DFT results

Calculations on a (11-20)-oriented Ga2AlAs3 surface (P3m1) (4.1 Å film) with LDA yield a conduction band minimum below the vacuum level of 3.73 eV.